Computed values

According to DFT (r2SCAN), Ga$_{11}$O$_{15}$N (P1) has an average volume per atom of 10.3 A^3/atom.